DFT results

actinium magnesium hydride AcMgH5 (space group Cmcm, orthorhombic)
functional: r²SCAN shifted to the HSE06 gap
direct-transition absorption onset at α = 1 × 10⁴ cm⁻¹: 3.36 eV
calculated E_onset − Eg: 0.65 eV
direct-transition absorption onset at α = 10 × 10⁴ cm⁻¹: 3.93 eV
direct optical absorption coefficient α at λ = 589 nm: 0.00 per μm
theoretical maximum power conversion efficiency of a 0.5 μm thick solar cell from direct absorption: 2.2 %

LaZnInSe3 (space group Pnma)
functional: r²SCAN+rVV10
hole eff. mass (b direction): 0.76 m_e
hole mass parallel to the c-axis: 0.82 m_e
a-axis hole effective mass: 1.3 m_e